Calculated properties

Task: estimate the r2SCAN meta-GGA result for Cl diffusion along the Rh(111)/O-terminated α-quartz SiO2(0001) coincidence interface (coincidence-site match of 13:4 surface cells, θ = 13.9°, SiO2 strain -1.5%, -1.5%) (remark: this method missed its lab check; an idealized interface; may depend on the cell's width).
Answer: energy difference between the substitutional Cl–vacancy pair on Rh sites and the most stable state of Cl there 0.00 eV

Task: estimate the DD-PBE0 on r2SCAN+rVV10 geometries result for rock-salt-structured SrO with Sr-site Mg substitution (1 in 16 f.u.) (R3m, cell relaxed at zero pressure) (remark: not checked against measurements).
Answer: computed bandgap energy 5.75 eV

Q: What does B2GP-PLYP-D3(BJ)//ωB97X-D3(BJ) give for the gas-phase dissociative ionization e⁻ + P(NHMe)3 → P(NHMe)2⁺ + NHMe + 2 e⁻ (remark: not checked against measurements)?
A: The thermochemical threshold Eth(0 K) is 8.70 eV.

Q: What does PBEsol on r2SCAN+rVV10 geometries give for a zero-bias junction of FE Hf0.5Zr0.5O2(001) (Pca2_1) with Ti-terminated TiN(111) on both sides (8 cation planes thick, ordered alloy, rock-salt TiN strained to fit the film, abrupt single-domain model, polarization counted from cubic fluorite, with Zr in place of all the outermost cations at its top interface, polarized away from the top interface) (remark: the same calculation in HSE06 missed its lab check; the film became distorted at an interface)?
A: The electron SBH at the interface on the tail side of the polarization vector is 0.84 eV, the Φn (P pointing toward the interface) is 0.30 eV, the Schottky barrier for holes ΦBp (P away from the contact) is 3.17 eV and the Schottky barrier for holes ΦBp (P toward the contact) is 3.71 eV.

Task: estimate the r2SCAN+rVV10 result for the band of the C-H stretch of CH bonded to three C (5 modes per cell) at the reacting site before the step C-H* + Hf(NMe2)4 → C-Hf(NMe2)3* + HNMe2 on diamond(111), with one H on each top C atom (0.9 nm² cell).
Answer: average length of the stretching bonds 1.106 Å and k∥ (Cartesian, interatomic, along the bond) 26.5 eV/Å²

Q: What does RPBE//rev-vdW-DF2 give for O3* → O2* + O* on Ru(0001) already carrying 2.9 × 10¹⁴ C2H5/cm² (surface cell area 1.02 nm²) (remark: an adsorbed state may be short-lived; it may split as it lands; the layer rearranges into a higher form than its reference, and a lower one may exist; the search may have missed a lower arrangement of the layer; no saddle, as the path falls straight to the products; a reactant or product has no intact minimum)?
A: The height of the proposed path's energy maximum above the individually adsorbed products is 3.20 eV.

Task: estimate the PBEsol on HSE06 geometries result for In on Si's site with added H (charge 0; 3.2 Å into the Si from the interface; nearest its centre are H at 1.0 Å, In at 1.0 Å and Si at 2.3 Å) in a stack of SiO2/Si(001) (remark: atoms' shifts narrowly missed their lab check; one small model of the interface).
Answer: initial-state contribution to the defect-induced Si 2p binding-energy shift of an atom 2.3 Å from the defect's center 0.19 eV, initial-state contribution to the defect-induced Si 2p binding-energy shift of an atom 2.7 Å from the defect's center -0.28 eV, initial-state contribution to the defect-induced Si 2p binding-energy shift of an atom 2.8 Å from the defect's center -0.22 eV, initial-state contribution to the defect-induced Si 2p binding-energy shift of an atom 3.1 Å from the defect's center -0.27 eV, initial-state contribution to the defect-induced O 1s binding-energy shift of an atom 3.2 Å from the defect's center 0.03 eV and mean defect-induced chemical shift of the silicon 2p binding energy (initial state, 2 atoms at 3.5 Å from the defect centre) 0.01 eV

Task: estimate the PBEsol on HSE06 geometries result for Ag replacing Al in corundum (aluminum(III) oxide) (charge +1, spin 1/2, about C1 symmetry, nucleus: O with 3 Al at 1.87 to 1.99 Å and 1 Ag at 1.97 Å, 1.97 Å from the atom with the most spin, mean of 2 alike).
Answer: isotropic ¹⁷O hyperfine constant A_iso -14.0 MHz, anisotropic ¹⁷O hyperfine coupling constant b (A∥ = a + 2b) -7.96 MHz, quadrupolar coupling constant χ of oxygen-17 -6.39 MHz and spin density integrated over the atom's Voronoi cell 0.044 electrons

Task: estimate the RPBE on r2SCAN geometries result for a recoiling Si atom in disilicon dinitride oxide (Si2N2O) (sinoite-type, a > b > c, 3 N + 1 O coordinated site, 200 atoms, T = 0 K, PKA direction [0.15 0.22 -1], 48° off the closest bond, passing 0.8 Å from the N atom 3.1 Å ahead, one run with a 61.6 eV recoil) (remark: not checked against measurements).
Answer: excess energy of the relaxed damaged cell over the undamaged cell 6.21 eV

Q: What does transition-state theory on PBEsol with r2SCAN+rVV10's prefactor give for a single Mn adatom at a close-packed step of Al(100) (remark: the same calculation in r2SCAN+rVV10 missed its lab check on barriers; the adatom is metastable, as it's lower once it enters or rearranges the surface)?
A: The edge-diffusion jump rate per path along the base of the step at 25 °C is 110000 s⁻¹, the edge-diffusion jump rate per path along the base of the step at 100 °C is 3.7e+06 s⁻¹, the edge-diffusion jump rate per path along the base of the step at 250 °C is 1.9e+08 s⁻¹ and the edge-diffusion jump rate per path along the base of the step at 400 °C is 1.7e+09 s⁻¹.

Q: What does DD-PBE0 on r2SCAN geometries give for an extra Cs atom in amorphous Si2N2O (charge +1, mean over cells) (remark: not checked against measurements; a learned potential made the glass; the guest binds to a flaw of the glass in some cells; the glass settles at the lowest site, which raises the barrier; a lower path may be missing)?
A: The migration barrier over 10 Å from the lowest-energy site is 7.29 eV.

Task: estimate the optB86b-vdW result for a bilayer of BiTeI (Te-Bi-I from the bottom) on BiTeI (I-Bi-Te from the bottom) in AcB CaB stacking (sites lettered from the bottom, anions in capitals) (remark: not checked against measurements).
Answer: VBM relative to the vacuum level above -5.651 eV and conduction band edge with respect to the vacuum level above the slab -4.516 eV

Task: estimate the optB88-vdW//rev-vdW-DF2 result for the reaction CH2N(CH2)CH2* → CH2NCH2* + CH2* on Al/Cu-terminated η2-CuAl(001) (axes b < c < a) (remark: not checked against measurements).
Answer: surface reaction energy ΔE, each adsorbate in its own cell -0.67 eV

Task: estimate the r2SCAN+rVV10 result for the removal of one surface atom as NH3(g) on NH2/H-terminated GaN(10-10) (NH2 on every top Ga, H on every top N) with 2.0 HCl nm⁻² adsorbed (0.99 nm² surface cell) (remark: not checked against measurements; an upper bound).
Answer: ΔE_removal at the most favorable site found, with any ligands drawn from the surface 1.09 eV

Task: estimate the LAK on r2SCAN geometries result for a Zn atom (bonded to 5 O; 3.60 Å from the defect) at an O vacancy with one H 3.4 Å away (charge -1; as H on metal; the missing O was bonded to 3 In and 1 Ga; the metals nearest to the vacant site are Ga at 1.5 Å, Zn at 1.9 Å, Ga at 2.2 Å, Zn at 3.2 Å and Ga at 3.3 Å) in amorphous InGaZnO4 (remark: such values missed their lab check; a learned potential made the glass; metals trap two of the electrons, and in HSE06 such forms are almost never as stable as charge +1).
Answer: ⁶⁷Zn quadrupole coupling constant (C_Q) 18.2 MHz

Q: What does r2SCAN+rVV10 give for the band of the bend of SiH bonded to C and two Si (mixed with the antisymmetric Si-C stretch of C bonded to four Si; skeletal bend at C bonded to four Si; the lower in wavenumber of 2 such; one mode per cell) at the reacting site after the step SiH2Cl2(g) → SiHCl2* + H* (at the two atoms of one dimer (bare Si and bare C)) on pristine Si(001)(2×1) (cell area 2.4 nm²) (remark: the product may have lower forms; less sure, as it couples to atoms that were held)?
A: The vibrational frequency in the harmonic approximation is 601 cm-1 and the harmonic wavenumber after deuteration (H → D) is 453 cm-1.

Q: What does r2SCAN meta-GGA give for an O atom (bonded to 3 In and 1 Ga; 2.65 Å from the defect) at interstitial H (charge -1; as a hydroxyl; nearest metals In at 2.4 Å, In at 2.6 Å, In at 2.8 Å, In at 2.8 Å and In at 3.5 Å) in a-In-Ga-O (cation ratio In:Ga = 3:1) (remark: not checked against measurements; a learned potential made the glass; it may ionize in a larger cell; metals trap two of the electrons, and in HSE06 such forms are almost never as stable as charge +1; includes a lasting rearrangement of the glass; without the cell's charged background, about 0.2 eV higher per unit of positive charge; with the core hole its sign may differ)?
A: The initial-state chemical shift of the O 1s binding energy from its mean in the defect-free film is -0.12 eV and the O 1s binding energy shift in the initial-state approximation, relative to the same atom without the defect is -0.09 eV.

Task: estimate the HSE06 hybrid DFT result for N on O's site with added H near the interface of amorphous Al2O3 on β-Ga2O3(-201) (distance into β-Ga2O3 from interface 1: 3.3 Å) (remark: one site in one model; not checked against measurements).
Answer: passivation reaction energy (negative if exothermic) exchanging atoms with H2 molecules (Fermi level at mid-gap of β-Ga2O3) -2.26 eV

Q: What does HSE06 on r2SCAN geometries give for an In atom (bonded to 5 O; 2.29 Å from the defect) at an O vacancy (charge +2; the missing O was bonded to 3 In; nearest metals In at 2.3 Å, In at 2.6 Å, Ga at 2.9 Å, In at 3.3 Å and Ga at 3.4 Å) in a-In-Ga-O (cation ratio In:Ga = 2:1) (remark: such values missed their lab check, which had only other elements; a learned potential made the glass)?
A: The C_Q (e²qQ/h) of ¹¹⁵In is 257 MHz.

Task: estimate the LAK on r2SCAN geometries result for an O atom (bonded to 2 In and 1 Zn; 3.33 Å from the defect) at an O vacancy holding two H (charge +2; as one H on metal and a hydroxyl; the missing O was bonded to 3 In and 1 Zn; nearest metals In at 2.1 Å, In at 2.1 Å, Zn at 2.5 Å, In at 2.6 Å and Zn at 3.2 Å) in a-In–Ga–Zn–O with cation ratio In:Ga:Zn = 2:1:3 (remark: such values missed their lab check; a learned potential made the glass).
Answer: ¹⁷O quadrupole coupling constant (C_Q) 3.05 MHz

Task: estimate the r2SCAN+rVV10 result for a bilayer of GaSe-type GaInSe2 (Se-In-Ga-Se from the bottom) on GaSe-type GaInSe2 (Se-Ga-In-Se from the bottom) in AbbA CbbC stacking (stacking written from the bottom layer up, anion sites capitalized) (remark: not checked against measurements).
Answer: energy vs. the AbbA BaaB stacking 4.04 meV per unit cell, perpendicular distance between facing atomic planes of neighbouring layers 3.191 Å and interlayer breathing mode of rigid layers 22.4 cm-1

Q: What does optB88-vdW//rev-vdW-DF2 give for Si2Cl6 adsorbed on the PF3-precovered (2.6 nm⁻²), Ni/Si-terminated NiSi(111) surface (surface cell area 1.16 nm²) (remark: the same calculation in rev-vdW-DF2 missed its lab check on clean surfaces)?
A: The E_ads (negative if bound) is -0.67 eV and the weakening of adsorption relative to the clean surface (positive if weaker) is 0.03 eV.

Task: estimate the r2SCAN ΔSCF on r2SCAN+rVV10 geometries result for a C atom (bonded to 3 H and N; one of 2 alike) of intact adsorbed SiH3(NMe2) on p(2×2)-O/Ir(111) (0.25 ML, fcc hollow) (at a coverage of 0.98/nm²) (remark: not checked against measurements; at best metastable, as a reacted form is lower).
Answer: core-level C 1s binding-energy shift (relative to C bonded to 3 H and N in gaseous SiH3(NMe2), after adding the adsorbate-free surface's work function) -0.77 eV, initial-state part of the C 1s shift (relative to C bonded to 3 H and N in gaseous SiH3(NMe2), after adding the adsorbate-free surface's work function) 1.45 eV and final-state (screening) part of the C 1s shift (relative to C bonded to 3 H and N in gaseous SiH3(NMe2), after adding the adsorbate-free surface's work function) -2.22 eV

Q: What does RPBE ΔSCF on r2SCAN+rVV10 geometries give for a C atom (bonded to H and 2 C, and to 2 Mo of the surface; one of 3 alike) of intact adsorbed MgCp2 on Mo(110) (clean surface) (at a coverage of 0.89/nm²) (remark: not checked against measurements; partly dissociated, with a bond stretched by over 18%)?
A: The core-level C 1s binding-energy shift (relative to C bonded to H, 2 C and Mg in gaseous MgCp2, after adding the adsorbate-free surface's work function) is -1.29 eV.

Q: What does r2SCAN+rVV10 give for the band of the C-O stretch of CO bonded to Ru (the lower in wavenumber of 2 such; one mode per cell) at the reacting site before the step O-Ru(C5H5)(CO)2* + H2O → O-Ru(OH)(CO)2* + CpH (earlier: RuCpEt(CO)2 binds at O-H and loses Et as C2H6) on low-cristobalite SiO2(101) (single-silanol coverage: 4.9 nm⁻²) (cell area 1.6 nm²) (remark: such values missed their lab check in r2SCAN+rVV10)?
A: The vibrational frequency in the harmonic approximation is 2035 cm-1 and the harmonic wavenumber after deuteration (H → D) is 2035 cm-1.

Task: estimate the DD-PBE0 on HSE06 geometries result for P replacing Si adjacent to P replacing Si in zircon-type ZrSiO4 (charge +1, spin 1/2, about Cs symmetry, nucleus: Si with 4 O at 1.61 to 1.63 Å, 3.65 Å from the atom with the most spin, mean of 2 alike) (remark: this charge is never the stable one).
Answer: spin density integrated over the atom's Voronoi cell 0.005 electrons

Q: What does TASK give for an O vacancy with added OH near the interface of nitrided SiO2 on the polar faces of 4H-SiC (d = 0.9 Å into nitrided a-SiO2, interface 1 (4H-SiC Si face, (0001))) (remark: one site in one model; a metastable level in HSE06; a lower structure may be missing; the same calculation in HSE06 missed its lab check)?
A: The Fermi level above the 4H-SiC VBM at which charge states 0 and -1 have equal formation energy is 2.31 eV.

Q: What does optB88-vdW//rev-vdW-DF2 give for the reaction HI* → H* + I* on Rh(111) precovered with 11.9 F per nm² (1.01 nm² cell) (remark: not checked against measurements; an adsorbed state may be short-lived)?
A: The surface reaction energy ΔE, each adsorbate in its own cell is -0.44 eV.

Q: What does ωB97M-V/SMD//B3LYP-D4 give for the aqueous-phase reaction of HF2⁻/NH4⁺ with the low-k OSG model cluster Si(CH3)2(OH)–OSi(OH)3 that breaks the Si–O bond (explicit solvation by 3 extra waters, 1 molar etchant in preassociated form, associative channel) (remark: this method missed its lab check)?
A: The ΔG‡ at 25 °C (maximum rise in G from the reactants or any prior minimum) is 68.5 kJ mol⁻¹ and the lg(k/s⁻¹) per bond from Eyring theory at 25 °C and c(preassociated etchant) = 1 mol/L is 0.8.

Task: estimate the r2SCAN-D4//ωB97X-D3(BJ) result for the gas-phase dissociative ionization e⁻ + GeH(NMe2)2 → GeH(NMe2) + NMe2⁺ (rearranged) + 2 e⁻ (remark: not checked against measurements).
Answer: thermochemical threshold Eth(0 K) 7.25 eV

Task: estimate the PBEsol on r2SCAN geometries result for vacancy-mediated migration of Ge in hexagonal niobium diboride (NbB2) (No. 191) (substitutional on the Nb site, paired with V_Nb) (remark: not checked against measurements; an upper bound; activation energies built on it missed their lab check).
Answer: migration barrier within the (001) plane 4.66 eV, upper bound on the migration barrier for three-dimensional diffusion 7.47 eV and highest saddle-point energy for solute jumps, relative to the most stable solute–vacancy pair 0.64 eV

Q: What does HISS give for a Si vacancy near the interface of Si2N2O on Si(001) (0.9 Å into the Si from interface 2, at a site bonded to 1 N + 1 O + 2 Si, Fermi level at the VBM of Si, against Si) (remark: one site in one model; not checked against measurements)?
A: The ΔHf (q = +1) is 2.65 eV.